Calculated properties

Fm-3m TaC(100) on Fm-3m BaO(100) by r2SCAN+rVV10 => minimum atom–atom distance between film and substrate 1.87 Å, interfacial dipole 2.19 eV
W5Si3(100) deposited on CaO(100) by r2SCAN+rVV10 => minimum atom–atom distance between film and substrate 2.06 Å, interfacial dipole 2.63 eV
FeSi(110)/hexagonal BN(0001) interface by r2SCAN+rVV10 with HSE06 band edges => E_v(FeSi) - E_v(BN) 1.20 eV, E_c(FeSi) - E_c(BN) -2.86 eV
HfS2(0001)/SrSiO3(10-1) interface by r2SCAN+rVV10 with HSE06 band edges => E_v(HfS2) - E_v(SrSiO3) 2.41 eV, E_c(HfS2) - E_c(SrSiO3) -2.20 eV
Pt(110) deposited on RuB2(110) by r2SCAN+rVV10 => W_sep 4.33 J/m2, minimum atom–atom distance between film and substrate 2.10 Å, work function difference (Pt minus RuB2) 0.0119 eV
AcCl3(10-10)/rhombohedral Al2O3(01-12) interface by r2SCAN+rVV10 with HSE06 band edges => E_v(AcCl3) - E_v(Al2O3) 0.389 eV, E_c(AcCl3) - E_c(Al2O3) -1.53 eV
Pnma Pd3B(010) on Pbca ZnAs(001), fit 2 by r2SCAN+rVV10 => minimum atom–atom distance between film and substrate 2.42 Å, interfacial dipole -0.244 eV
Ba4Sb2O(001)/Si(100) interface by r2SCAN+rVV10 with HSE06 band edges => E_v(Ba4Sb2O) - E_v(Si) -0.351 eV, E_c(Ba4Sb2O) - E_c(Si) -0.511 eV
Fm-3m Fe3Si(100) on Cmcm AgCuS(010) by r2SCAN+rVV10 with HSE06 band edges (remark: this method failed a lab check: a barrier's change between two metals on one substrate) => φ_Bn 0.458 eV, φ_Bp 0.671 eV
Pnnm CuSe2(010) on P-3m1 TiS2(0001) by r2SCAN+rVV10 with HSE06 band edges (remark: this method failed a lab check: a barrier's change between two metals on one substrate) => φ_Bn 0.311 eV, φ_Bp 0.304 eV
V(110) deposited on Bi(0001), coincidence cell 2 by r2SCAN+rVV10 => W_sep 1.55 J/m2, minimum atom–atom distance between film and substrate 2.70 Å, work function difference (V minus Bi) 0.713 eV
ZnSe(110) deposited on ZnSnP2(110) by r2SCAN+rVV10 => W_sep 1.44 J/m2, minimum atom–atom distance between film and substrate 2.31 Å, interfacial dipole 0.00602 eV
tetragonal BaTiO3(100)/AgInTe2(001) interface by r2SCAN+rVV10 with HSE06 band edges => E_v(BaTiO3) - E_v(AgInTe2) -3.01 eV, E_c(BaTiO3) - E_c(AgInTe2) -0.519 eV
I41/amd Sn(100) on F-43m ZnTe(110) by r2SCAN+rVV10 (remark: this method failed a lab check: work of separation) => W_sep 0.347 J/m2
Ag(100)/cubic GeTe(100) stack by r2SCAN+rVV10 with HSE06 band edges (remark: this method failed a lab check: a barrier's change between two metals on one substrate) => φ_Bn 0.289 eV, φ_Bp -0.00788 eV
CdCl2/Bi2Te3 van der Waals heterostructure by r2SCAN+rVV10 with HSE06 band edges => E_c(CdCl2) - E_c(Bi2Te3) 1.45 eV